First-principles data

When a (110)-oriented Re2YSiC surface (Cmcm) is calculated with RPA, on RPBE's structures, the CO adsorption energy (RPA) is -2.59 eV.
We ran DFT (r2SCAN) on a Ne interstitial (Ne(i)) in Zr4C3N (R-3m) and found that its binding energy of a single interstitial Ne atom is -6.54 eV, its partial atomic volume of a single added Ne atom is 14.5 Å3 and its M_tot(host cell + one Ne atom) − M_tot(host cell) is 0.00 μB.
We ran DFT (r2SCAN) on a (001)-oriented Nb2RaO6 surface (P2_1/c) and found that its specific surface energy is 0.7 J m⁻².
We ran DFT (r2SCAN) on V5Ge (P4_2/mmc) and found that its bulk modulus is 192 GPa.
We ran DFT (r2SCAN) on NbLaN2 (Pnma) and found that its net spin moment is 0.0 Bohr magnetons per atom.
We ran DFT (r2SCAN) on Re2C (P6_3/mmc) and found that its shear modulus is 282 GPa and its elastic modulus is 693 GPa.
We ran DFT (r2SCAN) on a neutral N vacancy defect (VN) in Ta3O6N (Cm) and found that its M_tot(with vacancy) − M_tot(pristine) is 0.00 μB.
We ran r²SCAN+rVV10 on InSb2S4I (C2/m) and found that its E_form is -0.5 eV/atom.
We ran DFT (r2SCAN) on a (11-20)-oriented Ga3Fe7 surface (R-3m) and found that its specific surface energy is 1.7 J m⁻².
When Ga3Fe5Ge2 (P4/mmm) is calculated with DFT (r2SCAN), the volume is 13 Å3/atom.
We ran hybrid DFT (HSE06) on Mo3K2O10 (C2/c) and found that its theoretical Eg is 5.0 eV.
We ran hybrid DFT (HSE06) on ordered Mg0.75Cd0.25S (Cmmm) and found that its theoretical Eg^dir is 2.75 eV and its theoretical Eg (with SOC) is 2.68 eV.